DFT results

Formula	Space group	Method	Result
C22H14N4O4	P-1, triclinic	r²SCAN+rVV10	average Bader volume of C 10.9 Å^3; average Bader volume of H 5.6 Å^3; average Bader volume of O 15.5 Å^3; average Bader volume of N 10.5 Å^3
Zn2(SO3)(SO4)	P-1	r2SCAN	average Bader volume of Zn 10.1 Å^3; average Bader volume of S 7.3 Å^3; average Bader volume of O 14.5 Å^3